{"formula": "Si", "case": "boron-platinum pair (B_Si–Pt_Si), total magnetic moment 0 μB for q = +1 and 1 μB for q = 0", "xc": "r2SCAN meta-GGA", "mass-weighted structural difference ΔQ = (Σ m_i ΔR_i²)^½ between charge states +1 and 0 [amu^½ Å]": 1.20, "ΔR_max between charge states +1 and 0 [Å]": 0.06}
{"formula": "Te on S's site beside a vacancy of S across the layer in free-standing monolayer 2H-WS2", "xc": "HSE06 hybrid DFT", "remark": "such values missed their lab check", "charge-state transition level (0/-) referenced to the VBM [eV]": 2.01, "charge-state transition level (0/-) under the CBM [eV]": 0.35, "(0/-1) charge transition level relative to the vacuum level [eV]": -4.10}
{"formula": "amorphous Ga-Zn oxide (Ga:Zn = 1:2)", "case": "O atom (neighbours Zn at 1.91 Å (which has 4 O), Zn at 1.96 Å (3 O), Zn at 2.00 Å (4 O), Zn at 2.14 Å (4 O); 2.91 Å from the defect) at an O vacancy (charge +2; the missing O was bonded to 3 Zn; nearest metals Zn at 1.8 Å, Zn at 1.9 Å, Ga at 3.0 Å, Ga at 3.1 Å and Ga at 3.2 Å), 1 eV broadening, energy scale calibrated to ZnO's measured peak", "xc": "r2SCAN with a full core hole", "remark": "such values missed their lab check; a learned potential made the glass; includes a lasting rearrangement of the glass", "photon energy at which the O K-edge absorption cross section first reaches 0.25 Mb [eV]": 531.99, "O K-edge XAS intensity-weighted average energy (IWAE, 528–548 eV) [eV]": 538.66, "energy position of peak 1 of 5 in the O K-edge X-ray absorption near-edge structure [eV]": 534.3, "O K-edge photoabsorption peak location (no. 2 of 5) [eV]": 538.1, "O K-edge XANES peak position (peak 3 of 5) [eV]": 542.0, "location of the 4th of 5 maxima in the O K-edge absorption cross-section [eV]": 544.7}
{"formula": "4H-SiC", "sg": "No. 186", "case": "calcium-on-carbon substitution (Ca_C), 4H polytype, off-center Ca on the hexagonal C site, charge state +2, free-carrier scattering neglected, defect concentration 1×10²⁰ cm⁻³, directionally averaged", "xc": "r2SCAN + T-matrix and Boltzmann transport", "remark": "this method missed its lab check on dopants that give free carriers; the defect's scattering is probably a little low; may not be converged in the phonon mesh; rough, as its electronic state depends on the k-points", "phonon thermal conductivity k_ph at 300 K for a Casimir length of 20 nm [W m-1 K-1]": 21.8, "phonon thermal conductivity k_ph at 300 K for a Casimir length of 100 nm [W m-1 K-1]": 40.9, "phonon thermal conductivity k_ph at 300 K for a Casimir length of 1000 nm [W m-1 K-1]": 64.5}
{"formula": "bare (-111)-oriented monoclinic ZrO2 surface", "case": "ordered monolayer of the carboxylic acid C13H23F3O2 (R-COOH → RCOO* + H*, R = 12,12,12-trifluorododecyl, H* on a surface anion), molecules packed at 2.25 per nm², 1 to a cell", "xc": "rev-vdW-DF2", "number of gauche defects in the tails [per cell]": 0, "mean molecule–substrate bond count [per molecule]": 2, "mean d(O_mol–Zr_surf) [Å]": 2.23}
{"formula": "pristine (111) facet of Au", "case": "ordered monolayer of the carboxylic acid C12H24O2 (R-COOH → RCOO* + ½ H2, R = undecyl), molecules packed at 4.58 per nm², 1 to a cell", "xc": "r2SCAN+rVV10 on rev-vdW-DF2 geometries", "remark": "not checked against measurements; without the herringbone reconstruction", "average reaction energy per adsorbate (uncoated surface and gas as reference, negative = favourable) [eV]": -0.66, "bare-surface work function Φ_0 [eV]": 5.25}
{"formula": "amorphous In-Ga-Zn oxide (In:Ga:Zn = 3:2:1)", "case": "Ga atom (bonded to 5 O; 3.25 Å from the defect) at interstitial H (charge -1; as H on metal; nearest metals Ga at 1.7 Å, In at 2.1 Å, In at 2.1 Å, In at 2.9 Å and Ga at 3.2 Å)", "xc": "r2SCAN meta-GGA", "remark": "such values missed their lab check; a learned potential made the glass; usually not the lowest form at this charge", "⁷¹Ga quadrupolar coupling constant C_Q [MHz]": 18.0, "electric field gradient asymmetry parameter": 0.66}
{"formula": "Mo(110), with half a layer of O in threefold hollows (2×1)", "case": "one impact of a neutral 50 eV Ar atom, incident at 30° from the normal, on a line that passes 0.18 Å from Mo at the top and 1.82 Å from O 1.1 Å above the top, slab at 0 K, depths below the host's highest atom, negative above it", "xc": "r2SCAN molecular dynamics", "remark": "one trajectory, not a mean", "slab kinetic energy at 113.6 fs [eV]": 9.25, "slab kinetic energy at 533.6 fs [eV]": 5.76}
{"formula": "bilayer MoSSe along the AbA BcB → AbA CaC sliding path (bottom layer Se-Mo-S, top layer S-Mo-Se, read upward)", "case": "under a normal load of 1 GPa, stacking sequence read from the bottom, uppercase = anion", "xc": "optB86b-vdW", "remark": "not checked against measurements; sensitive to the choice of valence shells", "interlayer slip barrier [meV per unit cell]": 23.21, "interlayer sliding barrier per unit area [meV/Å^2]": 2.577, "maximum interlayer shear stress [MPa]": 698}
{"formula": "F-43m InSb containing 2.3×10²⁰ cm⁻³ of Be_In defects (1.56% of In sites)", "case": "periodically repeated neutral impurity, at the pure host's r2SCAN+rVV10 lattice constants, SOC not included", "xc": "LAK on r2SCAN geometries", "remark": "the same calculation in HSE06 missed its lab check", "computed energy gap change due to doping, between the band edges of host character [eV]": 0.006}
{"formula": "one Cl atom on free-standing graphene with a divacancy whose 4 rim atoms each carry one H", "case": "at the penetration transition state", "xc": "HSE06-D3(BJ) on r2SCAN+rVV10 geometries", "magnetic moment from the integrated net spin density [Bohr magnetons]": 1}
{"formula": "amorphous indium gallium zinc oxide with an atomic ratio of In:Ga:Zn = 1:1:2", "case": "O atom (bonded to 1 Ga and 2 Zn at 1.80 to 1.99 Å), undefected host, quenched structure no. 8", "xc": "LAK on r2SCAN geometries", "remark": "such values missed their lab check; a learned potential made the glass", "¹⁷O C_Q [MHz]": -3.52}